Computed values

clean Ir(111), Br atom (bonded to Si, and to Ir of the surface; one of 3 alike) of intact adsorbed SiBr4, at a coverage of 0.98/nm² by RPBE ΔSCF on r2SCAN+rVV10 geometries (remark: its lab check passed, but had no case like this; at best metastable, as a reacted form is lower) => core-level Br 3d5/2 binding energy (from the Fermi level, calibrated to one measured line) 68.80 eV
transition state for the gas-phase ligand-exchange reaction ZrCl4 + SiF4 → ZrCl3F + SiClF3, on the S = 0 spin surface by ωB97X-D3(BJ) => Zr-Cl distance (breaking bond) 2.51 Å, Zr-Cl Mayer bond order (breaking bond) 0.62, Si-F distance (breaking bond) 1.75 Å, Si-F Mayer bond order (breaking bond) 0.71, Zr-F distance (forming bond) 2.18 Å, Zr-F Mayer bond order (forming bond) 0.32
reaction Ti(CH3)* + H* → Ti* + CH4* on Si/Ti-terminated C54-TiSi2(131) (axes a < b < c) by harmonic transition-state theory on optB88-vdW//rev-vdW-DF2 (remark: the same calculation in rev-vdW-DF2 missed its lab check on barriers; the saddle is only one stage's, and another may be higher; DFT didn't follow the whole path) => log10 of the forward rate constant in s⁻¹ (200 °C, per site at unit coverages) 3.4, log10 of the forward rate constant in s⁻¹ (300 °C, per site at unit coverages) 5.1, log10 of the forward rate constant in s⁻¹ (400 °C, per site at unit coverages) 6.4, log10 of the backward rate constant in s⁻¹ (300 °C, per site at unit coverages) 6.4
wurtzite-phase CdSe (P6_3mc) with an Al concentration of 4.9×10²⁰ cm⁻³ (2.78% of the Cd sites), neutral dopants in a periodic supercell, lattice constants fixed at the undoped r2SCAN+rVV10 values, without SOC by TASK on r2SCAN geometries (remark: the same calculation in HSE06 missed its lab check) => rise of the absorption edge (undoped host with as many electrons in rigid bands) 1.101 eV, optical effective mass (undoped host with as many electrons in rigid bands) 0.341 m_e, unscreened plasma energy (undoped host with as many electrons in rigid bands) 1.41 eV
Si, Au_Si-Mn_i associate, charge -1, spin 5/2, about C3v symmetry, nucleus: Si with 4 Si at 2.32 to 2.44 Å and 1 Mn at 2.50 Å, 2.5 Å from the atom with the most spin, mean of 3 alike by PBEsol on HSE06 geometries (remark: not a gapped ground state in this method; sensitive to the k-mesh; the isotropic part lacks core polarization) => isotropic ²⁹Si hyperfine coupling a 2.19 MHz, axial ²⁹Si hyperfine coupling b (A∥ = a + 2b) 1.32 MHz
α-Al2O3, Mg_Al-Cu_i associate, charge +1, spin 1/2, about C1 symmetry, nucleus: Mg with 6 O at 1.91 to 2.08 Å and 1 Cu at 2.20 Å, part of the defect, 2.2 Å from the atom with the most spin by DD-PBE0 on HSE06 geometries (remark: the isotropic part lacks core polarization) => isotropic ²⁵Mg hyperfine coupling a 1.36 MHz, axial ²⁵Mg hyperfine coupling b (A∥ = a + 2b) -0.24 MHz
clean Ge(001)-2×1, reaction P(SiH3)3(g) → P(SiH3)2* + SiH3* (dissociative adsorption; the two halves go to facing atoms of two dimer rows) at whichever two nearby dimer atoms give the lowest path (bare Ge and bare Ge), 2.56 nm² cell by r2SCAN+rVV10 (remark: not checked against measurements) => adsorption energy before reaction (negative if bound) -1.45 eV, reaction energy (from the separated reactants to the product) -1.56 eV, reaction energy (from the separated reactants to the product, at the best site found) -2.17 eV
carbon dangling bond bonded to three Si with N substituted for the carbon atom, near the interface of Al2O3 on 4H-SiC(0001), 1.0 Å from the Al2O3/4H-SiC(000-1) C-face interface (interface 2), on the 4H-SiC side by HISS (remark: one site in one model; not checked against measurements) => passivation reaction energy (negative if exothermic) exchanging atoms with N2 molecules and graphite (Fermi level at mid-gap of 4H-SiC) -3.30 eV
GaN, Al_Ga-Ca_Ga associate, charge +1, spin 1, about C1 symmetry, nucleus: Ga with 4 N at 1.93 to 1.96 Å, 1.96 Å from the atom with the most spin by r2SCAN on HSE06 geometries => quadrupole coupling eQVzz/h of ⁶⁹Ga 17.8 MHz, net spin on the atom (in its Voronoi cell) -0.008 electrons
ZnO, Ag_Zn-N_O associate, charge +1, spin 1/2, about Cs symmetry, nucleus: O with 4 Zn at 1.93 to 2.03 Å, 4.8 Å from the atom with the most spin by HSE06 (remark: this charge is never the stable one; the ground state is unsure) => net p spin on the atom (in its PAW sphere) -0.023 electrons
reaction Cu(P(CH3)3)(Cp)* → Cu(P(CH3)3)* + (Cp)* on Al-terminated θ-CuAl2(001) precovered with 2.7 CH3CH(CH2)CH3 per nm², slab cell with a surface area of 1.83 nm² by RPBE//rev-vdW-DF2 (remark: the surface itself rearranges; a bond is so stretched that an adsorbate may be little more than its pieces; the layer rearranges into a higher form than its reference, and a lower one may exist; the saddle has no imaginary mode on a rigid slab; the search may have missed a lower arrangement of the layer; the reactant is unbound in this method, so this means little) => activation barrier from the adsorbed reactant 0.18 eV
polar orthorhombic HfO2 (Pca21, No. 29), Ta_Hf-H_i associate, charge -1, C1 symmetry, local vibrational mode: the highest of 3, mainly a stretch of Ta-H by r²SCAN => harmonic wavenumber 1693 cm-1, harmonic wavenumber (D in place of the defect's H) 1206 cm-1
AlN, Zr_Al-V_Al associate, charge -1, spin 1/2, about C1 symmetry, nucleus: N with 4 Al at 1.89 to 1.90 Å, 2.89 Å from the atom with the most spin, the lower in isotropic coupling's size of 2 such by HSE06 => principal ¹⁴N hyperfine value (smallest in size) 2.17 MHz, principal ¹⁴N hyperfine value (middle in size) 2.17 MHz, principal ¹⁴N hyperfine value (largest in size) 8.09 MHz, core-polarization part of the isotropic ¹⁴N hyperfine coupling -1.78 MHz
aqueous conversion of [Fe(C2H4NO2)(OH)(H2O)3] (octahedral, quintet, ligand bound by 1 amine N and 1 carboxyl O) to [Fe(C2H4NO2)(OH)(H2O)2] (trigonal bipyramidal, quintet, ligand bound by 1 amine N and 1 carboxyl O), balanced by liquid water; ligand, in any protonation state: glycinate by r2SCAN-D4/SMD//B3LYP-D4 with no outer waters (remark: not checked against measurements) => standard Gibbs energy change at 25 °C -3.9 kJ/mol
L12 Al3Sc Σ5 (310)[001] symmetric tilt boundary with Zn replacing Al, areal solute density 0.95 atoms/nm² by LAK + Landauer transport (remark: the same calculation in r2SCAN missed its lab check on pure metals' clean boundaries; may not be converged) => specific resistance added to the clean boundary's 0.010 fΩ m², specific resistance 1.82 fΩ m², mean electron reflection probability 51.2 %, Landauer conductance per area 0.2815 ×10¹⁵ S/m²
borophosphosilicate glass (Si28B6P4O75, B:P:Si = 3:2:14), reaction P-O + H2S → P-SH + H-O of one molecule with one P-O bond, single representative site, bond length 1.57 Å, bond angle 123° at the leaving O, nearest neighbors 4 O for the attacked P and 1 P and 1 Si for the leaving O by rev-vdW-DF2 on r2SCAN+rVV10 geometries (remark: the same calculation in r2SCAN+rVV10 missed its lab check on reaction energies; the glass is a bond-switching model) => reaction energy (from the free gas and the empty glass, negative if favourable) 0.48 eV
C2H5SH adsorbed on the clean NiO(100) surface, adsorbed without dissociation, 0.73/nm² by r2SCAN+rVV10 (remark: no Hubbard U) => shortest bond from adsorbate S to surface Ni 2.37 Å
a-Si:H with 10 at.% H (H12Si108 model), reaction Si-H + HBr → Si-Br + H2 of one molecule with one Si-H bond, one 1.49 Å Si–H bond picked for a low transition state, attacked Si bonded to H at 1.49 Å and Si at 2.32, 2.32 and 2.35 Å, leaving H bonded to 1 Si by transition-state theory on r2SCAN+rVV10 (remark: not checked against measurements; a learned potential made the glass; other bonds change too; may be several orders of magnitude too high; the highest of 3 saddles; a higher saddle may lie on the way; no tunnelling or back reaction) => log10 of the rate constant in s⁻¹ (once the molecule is beside the bond, 25 °C) 10.3
NH2/NH-terminated β-Si3N4(0001) (6.0 NH2/nm², 6.0 NH/nm²), etch step (*N)2(*NH)SiCl + HF(g) → (*N)(*NH)SiClF + *NH (HF breaking the Si-N back bond (to *N)), A_cell = 1.50 nm² by r2SCAN+rVV10 (remark: the saddle covers only a later part of the step) => zero-point correction to the activation barrier (from the adsorbed state) 0.05 eV, zero-point correction to the transition-state energy (relative to the separated reactants) 0.10 eV
non-crystalline CaMgSi2O6, reaction Ca-O + HF → Ca-F + H-O of one molecule with one Ca-O bond, averaged over 2 representative bonds by r2SCAN+rVV10 (remark: barely checked against measurements; a learned potential made the glass; probably about 0.2 eV too low, to judge by coupled cluster on molecules; the search is unsure in glasses with a metal; many such bonds gave no path; the molecule may have easier ways to react; at some sites the attacked bond doesn't fully break) => transition-state energy (relative to the free gas and the empty glass) 0.08 eV
clean Rh(111), I atom (bonded to 3 Rh of the surface) of reacted TiI4 (split into I3Ti (on Rh) and I (on Rh)), at a coverage of 1.01/nm² by r2SCAN ΔSCF on r2SCAN+rVV10 geometries (remark: its lab check passed, but had no case like this; other products may be lower) => core-level I 3d5/2 binding energy (from the Fermi level, calibrated to one measured line) 619.70 eV
Ga vacancy near the Al2O3/As-terminated In0.5Ga0.5As(001) interface, 8.4 Å deep in In0.5Ga0.5As at the lower interface 2, As-terminated In0.5Ga0.5As(001)/Al2O3, 4 As neighbours by HISS (remark: one site in one model; one charge is only metastable; the defect moves or rebonds away from this site; not converged with the cell's size; the same calculation in HSE06 missed its lab check) => transition level above valence band of In0.5Ga0.5As (+1/0) 1.22 eV
single Sb atom adsorbed on clean RuAl(110) by transition-state theory on r2SCAN+rVV10 with rev-vdW-DF2's prefactor (remark: this method missed its lab check on barriers; the program warned about an electronic state; the slab's magnetism may be an artefact) => rate per path of hopping in the easiest direction (25 °C) 1.1 s⁻¹, rate per path of hopping in the easiest direction (100 °C) 320 s⁻¹, rate per path of hopping in the easiest direction (250 °C) 210000 s⁻¹, rate per path of hopping in the easiest direction (400 °C) 7.7e+06 s⁻¹
amorphous InGaZnO4 (a-InGaZnO4), O atom (neighbours Ga at 1.85 Å (which has 4 O), In at 2.12 Å (5 O), In at 2.14 Å (5 O); 3.62 Å from the defect) at an O vacancy with one H 2.4 Å away (charge -1; as H on metal; the missing O was bonded to 3 In and 1 Ga; the metals nearest to the vacant site are Ga at 1.4 Å, In at 1.9 Å, In at 2.1 Å, In at 2.5 Å and Ga at 3.4 Å) by r²SCAN (remark: such values missed their lab check; a learned potential made the glass; it may ionize in a larger cell; metals trap two of the electrons, and in HSE06 such forms are almost never as stable as charge +1) => quadrupole coupling C_Q of ¹⁷O 4.51 MHz, field-gradient asymmetry η 0.36